Calculated properties

Compound & System & Method & Remark & Result \\
\hline
the gas-phase protolysis Ta(CH3O)2Br3 + CH3OH → Ta(CH3O)3Br2 + HBr & - & PBE0-D3(BJ)//ωB97X-D3(BJ) & the same calculation in ωB97M-V missed its lab check on activation energies; the saddle lies below the separated products & enthalpic barrier at 298 K from infinitely separated reactants along the singlet reaction path -4.0 kJ/mol \\
the gas-phase protolysis TaBr5 + PH3 → Ta(PH2)Br4 + HBr & - & PBE0-D3(BJ)//ωB97X-D3(BJ) & the same calculation in ωB97M-V missed its lab check on activation energies; the saddle lies below the separated products & enthalpic barrier at 298 K from infinitely separated reactants along the singlet reaction path 68.1 kJ/mol \\
Co(acac)2(g) + OH(g) → Co(CH$_3$C(O)CHC(CH$_2$)O)(acac)(g) + H$_2$O(g) & acac: acetylacetonate & PW6B95-D3(BJ)//ωB97X-D3(BJ) & the same calculation in ωB97M-V missed its lab check on activation energies & activation enthalpy at 298 K (from separated reactants, quintet path) -13.4 kJ/mol \\
homogeneous gas reaction in which WHCl$_4$ and SiH$_4$ swap ligands to yield WH$_2$Cl$_3$ and SiH$_3$Cl & - & r2SCAN-D4//ωB97X-D3(BJ) (ωB97X-V for some structures) & not checked against measurements; strong spin-orbit coupling is left out & enthalpy of activation at 298 K (doublet pathway, from separated reactants) 40.4 kJ/mol \\
gas-phase abstraction Ti(N(CH3)2)2Cl2 + CH3 → Ti(N(CH3)2)2Cl + CH3Cl & - & r2SCAN-D4//ωB97X-D3(BJ) & the same calculation in ωB97M-V missed its lab check on activation energies; the saddle lies below the separated products & enthalpy of activation at 298 K (doublet pathway, from separated reactants) 66.1 kJ/mol \\
homogeneous gas reaction in which TaHF$_4$ and SiH$_4$ swap ligands to yield TaH$_2$F$_3$ and SiH$_3$F & - & r2SCAN-D4//ωB97X-D3(BJ) & not checked against measurements & enthalpic barrier at 298 K from infinitely separated reactants along the singlet reaction path 77.4 kJ/mol \\
gas-phase reaction SiH2(NEt2)2 + HF → SiH2F(NEt2) + HNEt2 & - & ωB97M(2)//PBE0-D3(BJ) & not checked against measurements; the reactants first form a complex; the barrier from the reactants' complex may be much higher & one-step activation enthalpy at 298 K relative to the separated reactants -0.7 kJ/mol \\
protonolysis reaction SiI$_3$CH$_3$(g) + HI(g) → SiI$_4$(g) + CH$_4$(g) & - & r2SCAN-D4//ωB97X-D3(BJ) & the same calculation in ωB97M-V missed its lab check on activation energies & enthalpic barrier at 298 K from infinitely separated reactants along the singlet reaction path 200.7 kJ/mol \\
the gas-phase ligand exchange Al(CH3CH(CH3)O)(CH3)2 + GeH4 → AlH(CH3)2 + GeH3OCH(CH3)2 & - & PBE0-D3(BJ)//ωB97X-D3(BJ) & not checked against measurements; the saddle lies below the separated products & enthalpic barrier at 298 K from infinitely separated reactants along the singlet reaction path 35.6 kJ/mol \\
vapor-phase SiHCl insertion into a bond of SiHCl$_3$ producing SiHCl$_2$SiHCl$_2$ & - & ωB97M-V//ωB97X-D3(BJ) & this method missed its lab check on activation energies & enthalpic barrier at 298 K from infinitely separated reactants along the singlet reaction path 10.1 kJ/mol \\
bimolecular gas-phase abstraction step CH$_3$ + Ti(CH$_3$)Cl$_3$ → CH$_3$Cl + Ti(CH$_3$)Cl$_2$ & - & r2SCAN-D4//ωB97X-D3(BJ) & the same calculation in ωB97M-V missed its lab check on activation energies; the saddle lies below the separated products & enthalpy of activation at 298 K (doublet pathway, from separated reactants) 45.0 kJ/mol \\
the gas-phase protolysis NbCl5 + PH3 → Nb(PH2)Cl4 + HCl & - & ωB97M-V//ωB97X-D3(BJ) & this method missed its lab check on activation energies & enthalpic barrier at 298 K from infinitely separated reactants along the singlet reaction path 83.8 kJ/mol \\
gas-phase abstraction Mo((CH3)3CN)2Cl2 + CH3 → Mo(CH3C(CH2)(CH3)N)((CH3)3CN)Cl2 + CH4 & - & PW6B95-D3(BJ)//ωB97X-D3(BJ) & the same calculation in ωB97M-V missed its lab check on activation energies & enthalpy of activation at 298 K (doublet pathway, from separated reactants) 41.1 kJ/mol \\
the gas-phase protolysis VOCl3 + CH3CH(CH3)OH → VO(CH3CH(CH3)O)Cl2 + HCl & - & PW6B95-D3(BJ)//ωB97X-D3(BJ) & the same calculation in ωB97M-V missed its lab check on activation energies & enthalpic barrier at 298 K from infinitely separated reactants along the singlet reaction path 29.6 kJ/mol \\
homogeneous gas reaction in which SiBr$_3$CH$_3$ and Al(CH$_3$)$_3$ swap ligands to yield SiBr$_2$(CH$_3$)$_2$ and Al(CH$_3$)$_2$Br & - & PW6B95-D3(BJ)//ωB97X-D3(BJ) & not checked against measurements & enthalpic barrier at 298 K from infinitely separated reactants along the singlet reaction path 68.1 kJ/mol \\
vapor-phase exchange reaction [Mo(N(CH$_3$)$_2$)4] + Al(CH$_3$)$_3$ → [Mo(N(CH$_3$)$_2$)3(CH$_3$)] + [Al(N(CH$_3$)$_2$)(CH$_3$)$_2$] & - & ωB97M-V//ωB97X-D3(BJ) & not checked against measurements; the saddle lies below the separated products & enthalpic barrier at 298 K from infinitely separated reactants along the singlet reaction path -3.4 kJ/mol \\
homogeneous gas reaction in which WH$_3$Cl$_3$ and SiH$_4$ swap ligands to yield WH$_4$Cl$_2$ and SiH$_3$Cl & - & CCSD(T)//ωB97X-D3(BJ) & not checked against measurements; its basis overbinds saddles with such heavy atoms, so the barrier is probably too low & enthalpic barrier at 298 K from infinitely separated reactants along the singlet reaction path 63.2 kJ/mol \\
gas-phase protolysis MnCp2 + CH3SH → Mn(CH3S)Cp + CpH & - & PW6B95-D3(BJ)//ωB97X-D3(BJ) & the same calculation in ωB97M-V missed its lab check on activation energies; the saddle lies below the separated products; a ground state's spin is unsure & activation enthalpy at 298 K (from separated reactants, sextet path) 21.4 kJ/mol \\
the gas-phase ligand exchange SiBr4 + SiCl4 → SiBr3Cl + SiBrCl3 & - & ωB97M-V//ωB97X-D3(BJ) & not checked against measurements & enthalpic barrier at 298 K from infinitely separated reactants along the singlet reaction path 213.7 kJ/mol \\
the gas-phase ligand exchange In(CH3)3 + SnCl4 → In(CH3)2Cl + Sn(CH3)Cl3 & - & PBE0-D3(BJ)//ωB97X-D3(BJ) & not checked against measurements & enthalpic barrier at 298 K from infinitely separated reactants along the singlet reaction path 6.5 kJ/mol \\
homogeneous gas reaction in which MoF$_5$ and SiCl$_4$ swap ligands to yield MoClF$_4$ and SiCl$_3$F & - & PBE0-D3(BJ)//ωB97X-D3(BJ) & not checked against measurements & enthalpy of activation at 298 K (doublet pathway, from separated reactants) 32.2 kJ/mol \\
gas-phase protolysis Ti(N(CH3)2)3Cp + HI → Ti(N(CH3)2)3I + CpH & - & PW6B95-D3(BJ)//ωB97X-D3(BJ) & the same calculation in ωB97M-V missed its lab check on activation energies; a far lower saddle may exist & enthalpic barrier at 298 K from infinitely separated reactants along the singlet reaction path 92.5 kJ/mol \\
IrCl3 + N2O → IrOCl3 + N2 (O transfer, gas phase) & - & CCSD(T)//ωB97X-D3(BJ) & the same calculation in ωB97M-V missed its lab check on activation energies; a large T1 diagnostic; strong spin-orbit coupling is left out; a far lower saddle may exist; its basis overbinds saddles with such heavy atoms, so the barrier is probably too low & enthalpic barrier at 298 K from infinitely separated reactants along the triplet reaction path 31.1 kJ/mol \\
homogeneous gas reaction in which ZrHCl$_3$ and SiH$_4$ swap ligands to yield ZrH$_2$Cl$_2$ and SiH$_3$Cl & - & PW6B95-D3(BJ)//ωB97X-D3(BJ) & not checked against measurements; the saddle lies below the separated products & enthalpic barrier at 298 K from infinitely separated reactants along the singlet reaction path 86.1 kJ/mol \\